DFT results

| Formula | Symmetry | Case | Theory | Remark | Work function φ [eV] |
|---|---|---|---|---|---|
| Ir3Co4Pt | P4mm | (110) face, film thickness 3.7 Å | PBEsol | - | 5.33 |
| LaIrPtSi2 | P4/nmm | (100) surface, 8.4 Å film | N12-SX | - | 4.06 |
| Pt5NiCu6 | Immm | (001) surface, 17.1 Å film | r²SCAN | - | 5.25 |
| MnRhCoGa | F-43m | (110) face, film thickness 6.2 Å | HSE06 | doubtful | 4.45 |
| Hf3RhS6 | R-3 | (11-20) face, film thickness 12.1 Å | r2SCAN+SOC | - | 5.04 |
| Ru2Co | P-6m2 | (11-20) face, film thickness 6.6 Å | r2SCAN+rVV10 | - | 4.46 |
| Al4HfZr2C6 | R-3m | (0001) surface, 16.3 Å film | HSE06 | - | 4.56 |
| LuPo | Fm-3m | (110) face, film thickness 6.5 Å | r²SCAN | - | 3.22 |
| Ti3WNi2 | P4/mmm | (110) surface, 8.7 Å film | r2SCAN+rVV10 | - | 4.48 |
| YRh2B2C | I4/mmm | (100) face, film thickness 3.7 Å | r2SCAN+SOC | - | 4.14 |
| Ti2TaGe6 | C222 | (001) face, film thickness 6.7 Å | r²SCAN | - | 4.27 |
| TaRh2Al | P4/mmm | (110) surface, 8.1 Å film | LDA | - | 4.65 |